DFT results

According to DFT (r2SCAN), ScGa7N8 (No. 8) has an εs of 10. According to r2SCAN with spin–orbit coupling, Na2AgSb (Cmcm) (remark: The undoped crystal's own electrons and holes change the coefficient by 10 μV/K or more up to 10¹⁸ per cm³ at 900 K, and the second set's often at heavier doping and lower temperature too. Those values hang on the gap, and on giving electrons and holes the same relaxation time. r2SCAN usually makes a gap too narrow. HSE06 gives these bands a gap of 0.99 eV) has an undoped a-axis Seebeck coefficient at 600 K of 3 μV K⁻¹, an undoped a-axis Seebeck coefficient at 900 K of -163 μV K⁻¹, a thermopower S (undoped, b direction, 600 K) of -628 μV K⁻¹, a thermopower S (undoped, b direction, 900 K) of -343 μV K⁻¹, a thermoelectric power of the undoped crystal parallel to the c axis at 600 K of -36 μV K⁻¹ and a thermoelectric power of the undoped crystal parallel to the c axis at 900 K of -131 μV K⁻¹. According to DFT (r2SCAN), hilgardite-1A (Ca2B5O9Cl·H2O) (P1) has an εs of 8. According to r2SCAN with spin–orbit coupling, electron carriers in KZnB3O6 (No. 2) has a Seebeck coefficient at 300 K and a carrier concentration of 1e+18 cm⁻³ of -426 μV K⁻¹, a Seebeck coefficient at 300 K and a carrier concentration of 1e+19 cm⁻³ of -233 μV K⁻¹ and a Seebeck coefficient at 300 K and a carrier concentration of 1e+20 cm⁻³ of -80 μV K⁻¹. According to hybrid DFT (HSE06), ReOF4 (No. 15) has an ε_inf of 2.40, an optical refractive index of 1.55, a birefringence of 0.052, a below-gap reflectance of 0.046 and a high-frequency polarizability α∞ of 6.22 Å³ per formula unit. According to r2SCAN with spin–orbit coupling, WMo3Te6Se2 (No. 187) (remark: The undoped crystal's own electrons and holes change the coefficient by 10 μV/K or more up to 10¹⁹ per cm³ at 600 K and up to 10²⁰ at 900 K, and the second set's often at heavier doping and lower temperature too. Those values, of which some even have their sign reversed, hang on the gap, and on giving electrons and holes the same relaxation time. r2SCAN usually makes a gap too narrow) has an undoped Seebeck coefficient at 300 K in the density-of-states scattering model of -625 μV K⁻¹, an undoped Seebeck coefficient at 600 K in the density-of-states scattering model of -383 μV K⁻¹ and an undoped Seebeck coefficient at 900 K in the density-of-states scattering model of -279 μV K⁻¹. At the r2SCAN with spin–orbit coupling level, TaTc (No. 221) (remark: The undoped crystal's own electrons and holes change the coefficient by 10 μV/K or more up to 10²¹ per cm³ at 300 K, up to 10²¹ at 600 K and up to 10²¹ at 900 K, and the second set's often at heavier doping and lower temperature too. Those values hang on the overlap, and on giving electrons and holes the same relaxation time. HSE06 gives these bands no gap) shows an intrinsic carrier conc. (T = 300 K) of 3.8e+21 cm^-3, an intrinsic carrier conc. (T = 600 K) of 3.8e+21 cm^-3 and an intrinsic carrier conc. (T = 900 K) of 3.8e+21 cm^-3. According to r2SCAN with spin–orbit coupling, electrons in BiCdS2Br (C2/m) has a maximum power factor divided by relaxation time at 300 K of 9.2 ×10¹⁰ W/(m K² s), a maximum power factor divided by relaxation time at 600 K of 16 ×10¹⁰ W/(m K² s) and a maximum power factor divided by relaxation time at 900 K of 19 ×10¹⁰ W/(m K² s).